Calculated properties

[DFT-r2SCAN] La3Ru2Ge7 (Cmmm): volume-specific absorption cross-section σ_abs/V of a small sphere in H₂O (400–700 nm) = 15 μm²/μm³, volume-specific absorption cross-section σ_abs/V of a small sphere in H₂O (700–1350 nm) = 5.9 μm²/μm³
[r2SCAN+rVV10] CoInSn2Te (P4/mmm): volume-specific absorption cross-section σ_abs/V of a small sphere in H₂O (400–700 nm) = 7.0 μm²/μm³, volume-specific absorption cross-section σ_abs/V of a small sphere in H₂O (700–1350 nm) = 1.8 μm²/μm³
[DFT-r2SCAN] CaAg2Sn3 (Immm): volume-specific absorption cross-section σ_abs/V of a small sphere in H₂O (400–700 nm) = 16 μm²/μm³, volume-specific absorption cross-section σ_abs/V of a small sphere in H₂O (700–1350 nm) = 3.0 μm²/μm³
[DFT-r2SCAN] MgPd7Se2 (I4/mmm): volume-specific absorption cross-section σ_abs/V of a small sphere in H₂O (400–700 nm) = 18 μm²/μm³, volume-specific absorption cross-section σ_abs/V of a small sphere in H₂O (700–1350 nm) = 4.4 μm²/μm³
[DFT-r2SCAN] Ca5Zn6 (Cmmm): volume-specific absorption cross-section σ_abs/V of a small sphere in H₂O (400–700 nm) = 40 μm²/μm³, volume-specific absorption cross-section σ_abs/V of a small sphere in H₂O (700–1350 nm) = 4.1 μm²/μm³
[DFT-r2SCAN] Ca8Pt2Au3 (Cmmm): volume-specific absorption cross-section σ_abs/V of a small sphere in H₂O (400–700 nm) = 45 μm²/μm³, volume-specific absorption cross-section σ_abs/V of a small sphere in H₂O (700–1350 nm) = 5.4 μm²/μm³
[DFT-r2SCAN] ZrPdAs2 (P4/nmm): volume-specific absorption cross-section σ_abs/V of a small sphere in H₂O (400–700 nm) = 14 μm²/μm³, volume-specific absorption cross-section σ_abs/V of a small sphere in H₂O (700–1350 nm) = 3.7 μm²/μm³
[DFT-r2SCAN] MgPtZn2 (Pmmn): volume-specific absorption cross-section σ_abs/V of a small sphere in H₂O (400–700 nm) = 23 μm²/μm³, volume-specific absorption cross-section σ_abs/V of a small sphere in H₂O (700–1350 nm) = 3.3 μm²/μm³
[DFT-r2SCAN] Mg2Ir5AlP2 (P4/mbm): volume-specific absorption cross-section σ_abs/V of a small sphere in H₂O (400–700 nm) = 19 μm²/μm³, volume-specific absorption cross-section σ_abs/V of a small sphere in H₂O (700–1350 nm) = 5.2 μm²/μm³
[DFT-r2SCAN] CaSc4Ir5 (P4/mmm): volume-specific absorption cross-section σ_abs/V of a small sphere in H₂O (400–700 nm) = 26 μm²/μm³, volume-specific absorption cross-section σ_abs/V of a small sphere in H₂O (700–1350 nm) = 3.6 μm²/μm³
[DFT-r2SCAN] Ni8GaSb2 (C2/m): volume-specific absorption cross-section σ_abs/V of a small sphere in H₂O (400–700 nm) = 21 μm²/μm³, volume-specific absorption cross-section σ_abs/V of a small sphere in H₂O (700–1350 nm) = 4.9 μm²/μm³
[DFT-r2SCAN] MnCoCuGa (F-43m): volume-specific absorption cross-section σ_abs/V of a small sphere in H₂O (400–700 nm) = 22 μm²/μm³, volume-specific absorption cross-section σ_abs/V of a small sphere in H₂O (700–1350 nm) = 6.9 μm²/μm³
[DFT-r2SCAN] Ni7Cu (Fm-3m): volume-specific absorption cross-section σ_abs/V of a small sphere in H₂O (400–700 nm) = 15 μm²/μm³, volume-specific absorption cross-section σ_abs/V of a small sphere in H₂O (700–1350 nm) = 3.6 μm²/μm³
[r2SCAN+rVV10] Y5GeBi4 (I4/m): volume-specific absorption cross-section σ_abs/V of a small sphere in H₂O (400–700 nm) = 13 μm²/μm³, volume-specific absorption cross-section σ_abs/V of a small sphere in H₂O (700–1350 nm) = 8.9 μm²/μm³
[DFT-r2SCAN] Ag4Au3Zn4 (Imm2): volume-specific absorption cross-section σ_abs/V of a small sphere in H₂O (400–700 nm) = 20 μm²/μm³, volume-specific absorption cross-section σ_abs/V of a small sphere in H₂O (700–1350 nm) = 2.5 μm²/μm³
[DFT-r2SCAN] Ta2V (Cmcm): volume-specific absorption cross-section σ_abs/V of a small sphere in H₂O (400–700 nm) = 9.3 μm²/μm³, volume-specific absorption cross-section σ_abs/V of a small sphere in H₂O (700–1350 nm) = 3.0 μm²/μm³
[DFT-r2SCAN] Nb2V3W (R-3m): volume-specific absorption cross-section σ_abs/V of a small sphere in H₂O (400–700 nm) = 9.6 μm²/μm³, volume-specific absorption cross-section σ_abs/V of a small sphere in H₂O (700–1350 nm) = 2.8 μm²/μm³
[DFT-r2SCAN] Pu3Al (Pm-3m): volume-specific absorption cross-section σ_abs/V of a small sphere in H₂O (400–700 nm) = 13 μm²/μm³, volume-specific absorption cross-section σ_abs/V of a small sphere in H₂O (700–1350 nm) = 3.6 μm²/μm³
[DFT-r2SCAN] AcNiSbH (P3m1): volume-specific absorption cross-section σ_abs/V of a small sphere in H₂O (400–700 nm) = 12 μm²/μm³, volume-specific absorption cross-section σ_abs/V of a small sphere in H₂O (700–1350 nm) = 13 μm²/μm³
[DFT-r2SCAN] Hf3RhCu2Al3 (P-62m): volume-specific absorption cross-section σ_abs/V of a small sphere in H₂O (400–700 nm) = 15 μm²/μm³, volume-specific absorption cross-section σ_abs/V of a small sphere in H₂O (700–1350 nm) = 6.0 μm²/μm³
[DFT-r2SCAN] Pd8Ge2Bi (C2/m): volume-specific absorption cross-section σ_abs/V of a small sphere in H₂O (400–700 nm) = 19 μm²/μm³, volume-specific absorption cross-section σ_abs/V of a small sphere in H₂O (700–1350 nm) = 5.5 μm²/μm³
[r2SCAN+rVV10] Sn3Sb (P4/mmm): volume-specific absorption cross-section σ_abs/V of a small sphere in H₂O (400–700 nm) = 4.7 μm²/μm³, volume-specific absorption cross-section σ_abs/V of a small sphere in H₂O (700–1350 nm) = 1.0 μm²/μm³
[DFT-r2SCAN] MgPt6Zn (P4/mmm): volume-specific absorption cross-section σ_abs/V of a small sphere in H₂O (400–700 nm) = 14 μm²/μm³, volume-specific absorption cross-section σ_abs/V of a small sphere in H₂O (700–1350 nm) = 3.7 μm²/μm³
[r2SCAN+rVV10] PtTe5 (Cmmm): volume-specific absorption cross-section σ_abs/V of a small sphere in H₂O (400–700 nm) = 13 μm²/μm³, volume-specific absorption cross-section σ_abs/V of a small sphere in H₂O (700–1350 nm) = 1.9 μm²/μm³
[DFT-r2SCAN] IrPt2B2 (C2/m): volume-specific absorption cross-section σ_abs/V of a small sphere in H₂O (400–700 nm) = 14 μm²/μm³, volume-specific absorption cross-section σ_abs/V of a small sphere in H₂O (700–1350 nm) = 4.8 μm²/μm³
[DFT-r2SCAN] Sc4In3Sn (Pmm2): volume-specific absorption cross-section σ_abs/V of a small sphere in H₂O (400–700 nm) = 19 μm²/μm³, volume-specific absorption cross-section σ_abs/V of a small sphere in H₂O (700–1350 nm) = 7.6 μm²/μm³
[DFT-r2SCAN] CaNbN2 (R-3m): volume-specific absorption cross-section σ_abs/V of a small sphere in H₂O (400–700 nm) = 15 μm²/μm³, volume-specific absorption cross-section σ_abs/V of a small sphere in H₂O (700–1350 nm) = 19 μm²/μm³
[r2SCAN+rVV10] Ca2IrSb2 (C2/m): volume-specific absorption cross-section σ_abs/V of a small sphere in H₂O (400–700 nm) = 17 μm²/μm³, volume-specific absorption cross-section σ_abs/V of a small sphere in H₂O (700–1350 nm) = 9.2 μm²/μm³
[DFT-r2SCAN] Ta2Pt9In (P4/mmm): volume-specific absorption cross-section σ_abs/V of a small sphere in H₂O (400–700 nm) = 7.1 μm²/μm³, volume-specific absorption cross-section σ_abs/V of a small sphere in H₂O (700–1350 nm) = 2.8 μm²/μm³
[DFT-r2SCAN] MgNiPdGa (F-43m): volume-specific absorption cross-section σ_abs/V of a small sphere in H₂O (400–700 nm) = 26 μm²/μm³, volume-specific absorption cross-section σ_abs/V of a small sphere in H₂O (700–1350 nm) = 6.7 μm²/μm³
[DFT-r2SCAN] Y3Ir2PdIn3 (P-62m): volume-specific absorption cross-section σ_abs/V of a small sphere in H₂O (400–700 nm) = 17 μm²/μm³, volume-specific absorption cross-section σ_abs/V of a small sphere in H₂O (700–1350 nm) = 6.1 μm²/μm³
[DFT-r2SCAN] LaCu2Zn10 (Fmmm): volume-specific absorption cross-section σ_abs/V of a small sphere in H₂O (400–700 nm) = 12 μm²/μm³, volume-specific absorption cross-section σ_abs/V of a small sphere in H₂O (700–1350 nm) = 3.6 μm²/μm³